{"formula": "Y5Ni2As", "sg": "Fmmm", "case": "neutral Y interstitial, 32-atom cell", "xc": "DFT (PBEsol)", "average DOS within approximately ±0.4 eV of the Fermi level [states/eV per atom]": 0.882}
{"formula": "Ti4Fe5Al", "sg": "P4/mmm", "case": "neutral Ti vacancy (14-fold site), 40-atom supercell", "xc": "r2SCAN+rVV10", "average DOS within approximately ±0.4 eV of the Fermi level [states/eV per atom]": 0.430, "spin polarization P close to the Fermi level [%]": -31.90, "net magnetic moment of the simulation cell (spin only) [μ_B]": 6.42, "highest spin moment of any atom [μ_B]": 2.202}